Crystal, Symmetry, System, experiment, Method, Remark, Result
MnNiTeO6, "P4_2nm, tetragonal", -, -, r²SCAN, the magnetic order is undecided, magnetic moment 0.56 μB per atom
TiIn2Br6, "I4/m, tetragonal", -, -, DD-r2SCANH with spin-orbit coupling, -, calculated band gap 2.02 eV
rock-salt CoO, Fm-3m, -, "ordered moment = 3.8 μB (NaCl type, for Co, extrapolated to 0 K)", HSE06+D3, -, largest atomic moment 2.65 μB; magnetisation 1.81 T
Ni4TeO8, "P-1, triclinic", -, -, r2SCAN+U, -, calculated least direct gap 0.99 eV
PtNiK2F6, "P4/m, tetragonal", -, -, r2SCAN+U, -, volume 14.5 Å³ per atom
Ir2Rh2Mn3, "I4/mmm, tetragonal", -, -, GGA-PBE, -, volume 13.5 Å³ per atom
TlBe2BO3F2, "R32, rhombohedral", -, -, r2SCAN+rVV10, -, formation energy -2.80 eV per atom
LiNdSe2, P3m1, -, -, HSE, 4f levels left out, calculated band gap 2.82 eV
In3Pd4Sc, "P4/mmm, tetragonal", NSP calculation, -, GGA-PBE, -, density 9.42 g/cm³; cohesive energy 3.89 eV/atom; states at Fermi level 0.46 per eV per atom
(SCl3)(BrCl4), Cm, -, -, r2SCAN+D4, -, density 2.30 g/cm³; energy above competing phases 50 meV/atom
gamma-Be2BO3F, -, -, -, the Bethe-Salpeter equation (on r2SCAN's bands), -, binding energy of the lowest singlet exciton by the Bethe-Salpeter equation 1.350 eV; height of the first bright exciton above the lowest singlet 0.000 meV; separation of the lowest singlet from the first that isn't dark 0.000 meV; total oscillator strength of the first bright exciton 0.33 per nm³; best-polarised oscillator strength of the first bright exciton 0.5 per nm³; height of the lowest singlet exciton above the lowest triplet 702.4 meV
C15 Laves phase Ir2Ce, -, NSP calculation, -, GGA-PBE, -, shear modulus 72 GPa; Young's modulus 193 GPa
(C4H6O4)(Br2), P-1, -, -, r2SCAN+D4, -, formation energy -0.51 eV per atom
ReOCl2, Immm, -, -, r2SCAN+rVV10, -, density 6.13 g/cm³; energy above competing phases 73 meV/atom; cohesive energy 4.50 eV/atom; states at Fermi level 0.42 per eV per atom
Na2Ge3As2O12, R-3, -, -, r²SCAN, -, density 5.20 g/cm³; energy above competing phases 74 meV/atom; cohesive energy 4.47 eV/atom
Ti3Ta2MoB4, Amm2, -, -, r²SCAN, -, density 9.08 g/cm³; energy above competing phases 53 meV/atom; cohesive energy 6.74 eV/atom; states at Fermi level 0.53 per eV per atom
FeCaGeO5, "C2/c, monoclinic", -, -, r²SCAN, -, magnetic moment 0.00 μB per atom
Sn2Fr4S5, "Cmc2_1, orthorhombic", -, -, r²SCAN, -, volume 41.1 Å³ per atom
Si4H11Cl3, "P1, triclinic", -, -, r2SCAN+D4, -, density 1.34 g/cm³
Zr2NS, "P-3m1, trigonal", -, -, r2SCAN+rVV10, the magnetic order is undecided, magnetic moment 0.06 μB per atom
RuTiPbNaO6, "F-43m, cubic", -, -, r2SCAN+rVV10, -, density 6.78 g/cm³; energy above competing phases 34 meV/atom; cohesive energy 5.29 eV/atom
ZrVS2, P63/mmc, -, -, r²SCAN, -, volume 16.8 Å³ per atom
TlCsO, "C2/m, monoclinic", -, -, HSE, -, calculated least direct gap 2.57 eV
Hf2Br6Cl, "C2, monoclinic", -, -, r2SCAN+rVV10, -, volume 31.4 Å³ per atom